| Compound | Space group | Case | experiment | Functional | Remark | Highest Γ-point phonon frequency [cm-1] |
|---|---|---|---|---|---|---|
| B4AlSb3As2 | Imm2, orthorhombic | - | - | r2SCAN meta-GGA | without LO-TO splitting | 615 |
| Sn6Si3Ge | R3m, rhombohedral | +1% [11-20] uniaxial strain, lateral dimensions fixed | - | DFT (PBEsol) | without LO-TO splitting | 352 |
| white tin (tin) | - | -1.2% [100] uniaxial strain | unstrained Sn (β-Sn, I41/amd): highest zone-centre phonon = 132.5 cm⁻¹ (Γ5 mode, neutron scattering) | r2SCAN meta-GGA | without LO-TO splitting | 126 |
| TaNb2 | Cmmm, orthorhombic | - | - | PET-MAD-S 1.6 (machine-learned potential) | without LO-TO splitting | 183 |
| Cd4MgSeTe4 | I-4m2, tetragonal | - | - | HSE06 hybrid DFT | without LO-TO splitting | 275 |
| magnesium sesquicarbide (Mg2C3) | Pnnm, orthorhombic | strained +4.5% in shear between [001] and [010] | - | DFT (PBEsol) | without LO-TO splitting | 1745 |
| BaRhGeSi2 | I4mm, tetragonal | - | - | PET-OMat-S (machine-learned potential) | without LO-TO splitting | 293 |
| ScPdGa | Cmcm, orthorhombic | - | - | SevenNet-0 (machine-learned potential) | without LO-TO splitting | 235 |
| HfPtPdAu | I-4m2, tetragonal | - | - | PET-OMAD-S (machine-learned potential) | without LO-TO splitting | 163 |
| Rb4SSe | P4/mmm, tetragonal | +0.5% biaxial strain parallel to (001) | - | PET-MAD-S 1.6+D3(BJ) (machine-learned potential) | without LO-TO splitting | 164 |
| CaLa2ZrO6 | R3, rhombohedral | lattice fixed to that of SrLa2ZrO6 | - | r2SCAN meta-GGA | without LO-TO splitting | 601 |
| Rh3Ni | P-6m2 | - | - | PET-OMat-S (machine-learned potential) | not the ground state; without LO-TO splitting | 253 |
| CaSnAs2O8 | C2/m, monoclinic | lattice fixed to that of CaSnP2O8 | - | DFT (PBEsol) | without LO-TO splitting | 937 |
| SiGeN2O | P1 | - | - | PET-OMat-S (machine-learned potential) | without LO-TO splitting | 917 |
| LaYO2 | R-3m, rhombohedral | P = 4.5 GPa | - | DFT (PBEsol) | without LO-TO splitting | 591 |
| La2NiZnC | P4/mmm, tetragonal | - | - | PET-OMat-S (machine-learned potential) | without LO-TO splitting | 743 |
| SiC2N4 | Pn-3m, cubic | - | - | DFT (PBEsol) | without LO-TO splitting | 2422 |
| In3Ga5P8 | P3m1, trigonal | - | - | r2SCAN meta-GGA | without LO-TO splitting | 385 |
| B2NP | P-4m2 | +1% biaxial strain in the (001) plane | - | r2SCAN meta-GGA | without LO-TO splitting | 910 |
| AlAsSiS | P3m1, trigonal | - | - | rev-vdW-DF2 | without LO-TO splitting | 494 |
| Ca2CdZnSe2S2 | C2, monoclinic | - | - | DFT (PBEsol) | without LO-TO splitting | 283 |
| LuCo2Ge2 | I4/mmm, tetragonal | +3% [001] uniaxial strain | - | r2SCAN meta-GGA | without LO-TO splitting | 315 |
| Hf2S | P63/mmc | - | - | PET-OMAD-S (machine-learned potential) | without LO-TO splitting | 319 |
| PdAuAgIn | I-4m2, tetragonal | -2.4% biaxial strain parallel to (100) | - | HSE06 hybrid DFT | without LO-TO splitting | 169 |
| W7Cu | C2/m, monoclinic | - | - | DFT (PBEsol) | without LO-TO splitting | 221 |
| Sr3SeTe2 | Immm, orthorhombic | - | - | PET-OMat-S (machine-learned potential) | without LO-TO splitting | 132 |
| RbLiZnF6 | P312 | on the lattice of RbLiHgF6 | - | HSE06 hybrid DFT | without LO-TO splitting | 447 |
| In2HfN2 | R-3m, rhombohedral | - | - | DFT-LDA | without LO-TO splitting | 595 |
| CaAl2P2 | R-3m | - | - | PET-OMAD-S (machine-learned potential) | without LO-TO splitting | 421 |
| WMo2 | Fd-3m, cubic | - | - | HSE06 hybrid DFT | without LO-TO splitting | 393 |
| HfNbTa2C4 | P2/m, monoclinic | - | - | DFT (PBEsol) | without LO-TO splitting | 710 |
| Ta2Ti2GeSi | P4mm, tetragonal | strained +2.25% in shear between [110] and [001] | - | PET-OMAD-S (machine-learned potential) | without LO-TO splitting | 394 |